First-principles data

* Ba2Mn3As2O2 (I4/mmm), (100) surface, 7.8 Å film: TM (remark: not the ground state) density of states within about 0.2 eV of the Fermi level 0.522 states/eV per atom, spin polarisation near the Fermi level -21.20 %, largest spin moment on one atom 4.136 μB
* hexagonal ScZrCu4Ga2 (P-6m2), (11-20) facet, 4.2 Å thick layer: LDA density of states within about 0.2 eV of the Fermi level 0.640 states/eV per atom
* hexagonal NbSe2 (P63/mmc), substitutional zinc impurity at the niobium site (ZnNb) (site 1 of 2), 1 in every 12 substituted: HSE06+D3(BJ) (remark: doubtful: it includes the strain energy of another functional's geometry) substitution energy 2.80 eV
* AgCuIn2Se2Te2 (C2), Sb substituting for Te, 1 in 8: r2SCAN lattice constant a 8.629 Å, lattice constant b 12.33 Å, lattice constant c 6.138 Å, mean distance from the doped site to its 4 nearest neighbours 2.695 Å, change in volume per atom -0.219 %
* tetragonal HfMoGa6 (P4/mmm), substitutional tantalum impurity at the hafnium site (TaHf), 1 in every 4 substituted: r2SCAN+D3(BJ) density of states within about 0.4 eV of the Fermi level 0.364 states/eV per atom
* Pt9AgCu2 (P4/mmm), neutral Ag-on-Pt antisite (site 4 of 4), 48-atom cell, from the pure elements: PBEsol formation energy 0.34 eV
* Ga3Al5P5As3 (Cm): r2SCAN lattice constant a 25.70 Å, lattice constant b 3.924 Å, lattice constant c 6.788 Å
* rhombohedral CdCN2 (R-3m), substitutional iridium impurity at the cadmium site (IrCd), 1 in every 8 substituted: r2SCAN (remark: doubtful) mean distance from the doped site to its 6 nearest neighbours 2.131 Å
* tetragonal SrRuPF (P4/nmm), (100) facet, 8.0 Å thick layer: PET-MAD-S 1.6 (machine-learned potential) surface energy 1.33 J/m²
* MgPd3O6 (Cmmm), Ir substituting for Pd (6-fold site), 1 in 12: r2SCAN net spin moment of the cell 1 μB, largest spin moment on one atom 0.508 μB
* orthorhombic Zr2ZnIn (Pmmm): PET-OMAD-S (machine-learned potential) formation energy -0.32 eV per atom
* YHf2Zr3N6 (P-1), neutral N interstitial, 36-atom cell, from the pure elements: LDA (remark: doubtful: it includes the strain energy of another functional's geometry) formation energy 1.37 eV
* trigonal AgInP2Se6 (P-31c), substitutional magnesium impurity at the silver site (MgAg), 1 in every 4 substituted: rVV10 computed gap between filled and empty levels 0.000 eV
* orthorhombic LaNiAu2 (Cmcm), (010) facet, 14.6 Å thick layer: r2SCAN surface energy 1.09 J/m²
* double perovskite MgLa2ZrO6, (010) facet, 8.6 Å thick layer: HSE06 electron affinity 1.78 eV
* tetragonal In4AlPAs4 (I-4m2): PET-MAD-S 1.6 (machine-learned potential) (remark: without LO-TO splitting) highest zone-center phonon 358 cm⁻¹
* Sr2NbN3 (C2/c), (001) surface, 18.7 Å film: HSE06 computed band gap 2.83 eV
* tetragonal SrInAlTe4 (P4/nbm), (100) facet, 12.4 Å thick layer: HSE12 ionization energy 6.20 eV
* tetragonal Y5Cu4Ga (P4/mmm), substitutional silicon impurity at the gallium site (SiGa), 1 in every 4 substituted: MACE-MPA-0 (machine-learned potential) substitution energy 0.11 eV
* tetragonal Ag3CuIn4Te8 (P-4), substitutional cadmium impurity at the indium site (CdIn) (site 2 of 3), 1 in every 8 substituted: PBEsol substitution energy 0.23 eV
* BaGd2O4 (Fd-3m), neutral Ba interstitial, 28-atom cell: HSE06 computed gap between filled and empty levels 0.000 eV
* tetragonal Cs3KAg4F12 (P422): LAK (remark: doubtful: it includes the strain energy of another functional's geometry) formation energy -2.23 eV per atom
* La2Cu3ZnAl4 (P-4m2), neutral Al vacancy (site 3 of 3), 30-atom cell: PBEsol density of states within about 0.4 eV of the Fermi level 0.653 states/eV per atom
* rhombohedral AgAlSe2 (R-3m), (11-20) facet, 3.7 Å thick layer: r2SCAN ionization energy 6.14 eV